{"formula": "gas-phase dissociative electron attachment e⁻ + GaF3(PMe3) → GaF2(PMe3)⁻ (as loosely held pieces) + F", "xc": "r2SCAN-D4//ωB97X-D3(BJ)", "remark": "not checked against measurements", "thermochemical onset at 0 K [eV]": 3.69}
{"formula": "gas-phase ion-pair formation e⁻ + LaH(OMe)2 → La(OMe)2⁺ + H⁻ + e⁻", "xc": "CCSD(T)//ωB97X-D3(BJ)", "remark": "not checked against measurements", "thermochemical onset at 0 K [eV]": 6.82}
{"formula": "Cl⁻ loss from gaseous AlCl3(py) upon electron attachment to leave AlCl2(py)", "case": "py: pyridine", "xc": "r2SCAN-D4//ωB97X-D3(BJ)", "remark": "not checked against measurements", "thermochemical onset at 0 K [eV]": 1.65}
{"formula": "gas-phase dissociative ionization e⁻ + c-C5F10 → C5F9 (SMILES F[C]1C(F)(F)C(F)(F)C(F)(F)C1(F)F) + F⁺ + 2 e⁻", "case": "parent molecule: decafluorocyclopentane", "xc": "B2GP-PLYP-D3(BJ)//ωB97X-D3(BJ)", "remark": "this method's mean absolute error is over its lab check's limit", "thermochemical onset at 0 K [eV]": 22.04}
{"formula": "loss of Cl⁻ from OsO2Cl on gas-phase electron attachment to leave neutral OsO2", "xc": "CCSD(T)//ωB97X-D3(BJ)", "remark": "not checked against measurements; some of this molecule's thresholds have a large triples correction", "thermochemical onset at 0 K [eV]": 0.53}
{"formula": "loss of Cl⁻ from SiClBr3 on gas-phase electron attachment to leave neutral SiBr3", "xc": "CCSD(T)//ωB97X-D3(BJ)", "remark": "not checked against measurements", "thermochemical onset at 0 K [eV]": 0.97}
{"formula": "the gas-phase dissociative electron attachment e⁻ + SiF3(OH) → SiF3⁻ + OH", "xc": "PBE0-D3(BJ)//ωB97X-D3(BJ)", "remark": "not checked against measurements", "thermochemical onset at 0 K [eV]": 3.41}
{"formula": "gas-phase DEA channel SnH2(PH3) + e⁻ → SnH2⁻ + PH3", "xc": "PBE0-D3(BJ)//ωB97X-D3(BJ)", "remark": "not checked against measurements", "thermochemical onset at 0 K [eV]": -0.51}
{"formula": "the gas-phase dissociative electron attachment e⁻ + SeCl → Se⁻ + Cl", "xc": "B2GP-PLYP-D3(BJ)//ωB97X-D3(BJ)", "remark": "not checked against measurements", "thermochemical onset at 0 K [eV]": 0.68}
{"formula": "gas-phase dissociative electron attachment e⁻ + PhSH → C6H5S (SMILES [S]c1ccccc1) + H⁻", "case": "parent molecule: benzenethiol", "xc": "CCSD(T)//ωB97X-D3(BJ)", "remark": "not checked against measurements", "thermochemical onset at 0 K [eV]": 2.69}
{"formula": "gas-phase ion-pair formation e⁻ + CH2(SiMe3)2 → (CH3)3SiCHSi(CH3)3⁺ (rearranged) + H⁻ + e⁻", "case": "parent molecule: bis(trimethylsilyl)methane", "xc": "ωB97M-V//ωB97X-D3(BJ)", "remark": "not checked against measurements", "thermochemical onset at 0 K [eV]": 9.40}
{"formula": "gas-phase dissociative ionization e⁻ + TaEtCl → TaCl⁺ + C2H5 + 2 e⁻", "xc": "CCSD(T)//ωB97X-D3(BJ)", "remark": "not checked against measurements; a ground state's spin is unsure; spin-contaminated", "thermochemical onset at 0 K [eV]": 10.69}